Simulation summary

compound & symmetry & functional & result \\
\hline
SrIrAl & Pbcm, no. 57 & r²SCAN & n(Ir 5d) per atom summed over filled states 8.5; iridium 5d band centre (filled states only, Fermi level at zero) -2.33 eV; n(Al 3p) per atom summed over filled states 2.2; aluminum 3p band centre (filled states only, Fermi level at zero) -3.23 eV \\
Ba(BF$_{4}$)(PF$_{6}$) & P$\bar{6}$2m, no. 189 & r²SCAN & n(F 2p) per atom summed over filled states 5.6; centroid of the occupied F 2p PDOS (E$_{VBM}$ = 0) -2.07 eV \\
C12H16Cl4N2Pd & C2/m & r2SCAN+rVV10 & n(C 2p) per atom summed over filled states 2.8; centroid of the occupied C 2p PDOS (E$_{VBM}$ = 0) -5.44 eV; n(Cl 3p) per atom summed over filled states 5.5; centroid of the occupied Cl 3p PDOS (E$_{VBM}$ = 0) -2.00 eV \\
Cs₃NaU₂Se₆ & C2/m & r2SCAN+rVV10 & n(Cs 5p) per atom summed over filled states 6.0; cesium 5p band centre (filled states only, Fermi level at zero) -9.46 eV; n(U 6d) per atom summed over filled states 2.4; n(U 5f) per atom summed over filled states 2.9; uranium 5f band centre (filled states only, Fermi level at zero) -1.01 eV; n(Se 4p) per atom summed over filled states 4.7 \\
YSc$_{2}$Pd$_{4}$Ga & R$\bar{3}$m, no. 166 & r²SCAN & n(Y 4d) per atom summed over filled states 2.0; yttrium 4d band centre (filled states only, Fermi level at zero) -2.29 eV; n(Sc 3d) per atom summed over filled states 1.7; scandium 3d band centre (filled states only, Fermi level at zero) -2.43 eV; n(Pd 4d) per atom summed over filled states 9.3; palladium 4d band centre (filled states only, Fermi level at zero) -3.54 eV \\
Ag3SnCl7 & Cm & r2SCAN+rVV10 & n(Ag 4d) per atom summed over filled states 9.9; centroid of the occupied Ag 4d PDOS (E$_{VBM}$ = 0) -2.01 eV; n(Sn 5s) per atom summed over filled states 1.1; centroid of the occupied Sn 5s PDOS (E$_{VBM}$ = 0) -9.11 eV; n(Sn 5p) per atom summed over filled states 1.8; n(Cl 3p) per atom summed over filled states 5.5 \\
BaIrZnGa$_{2}$ & P4/mmm, no. 123 & r²SCAN & n(Ga 4s) per atom summed over filled states 1.4; gallium 4s band centre (filled states only, Fermi level at zero) -6.73 eV; n(Ga 4p) per atom summed over filled states 2.4; gallium 4p band centre (filled states only, Fermi level at zero) -3.12 eV \\
Rb$_{2}$PtAs$_{2}$ & Cmcm, no. 63 & r2SCAN+rVV10 & n(As 4p) per atom summed over filled states 3.9; centroid of the occupied As 4p PDOS (E$_{VBM}$ = 0) -3.05 eV \\
Mn$_{4}$Se$_{2}$S$_{3}$ & C2/m, no. 12 & r²SCAN & n(Mn 3d) per atom summed over filled states 5.3; manganese 3d band centre (filled states only, Fermi level at zero) -3.61 eV; n(Se 4p) per atom summed over filled states 4.8; selenium 4p band centre (filled states only, Fermi level at zero) -3.06 eV; n(S 3p) per atom summed over filled states 5.0; sulfur 3p band centre (filled states only, Fermi level at zero) -3.95 eV \\
TlPdGaF6 & P312 & r²SCAN & n(Tl 6s) per atom summed over filled states 1.9; centroid of the occupied Tl 6s PDOS (E$_{VBM}$ = 0) -1.84 eV; n(Tl 6p) per atom summed over filled states 0.3; centroid of the occupied Tl 6p PDOS (E$_{VBM}$ = 0) -3.64 eV; n(Pd 4d) per atom summed over filled states 8.3; centroid of the occupied Pd 4d PDOS (E$_{VBM}$ = 0) -1.47 eV \\
Nd$_{3}$S$_{2}$Cl$_{5}$ & P2$_{1}$/c, no. 14 & r2SCAN+rVV10 & n(Nd 5d) per atom summed over filled states 1.7; n(S 3p) per atom summed over filled states 4.7; centroid of the occupied S 3p PDOS (E$_{VBM}$ = 0) -1.03 eV; n(Cl 3p) per atom summed over filled states 5.4; centroid of the occupied Cl 3p PDOS (E$_{VBM}$ = 0) -2.63 eV \\
PuO$_{2}$(NO$_{3}$) & Imm2, no. 44 & r2SCAN+rVV10 & n(O 2p) per atom summed over filled states 4.2; centroid of the occupied O 2p PDOS (E$_{VBM}$ = 0) -4.52 eV \\